Simulation summary

compound & system & method & minimum H-Ir distance [angstrom] & Bader charge qB of the H impurity [e] & GB expansion along the plane normal, referenced to the clean GB [angstrom] \\
\hline
H at the Σ5 (310)[001] symmetric tilt grain boundary in fcc Ir & interstitial, 1.07 solute atoms per nm² & DFT-r2SCAN & 1.73 & -0.06 & 0.03 \\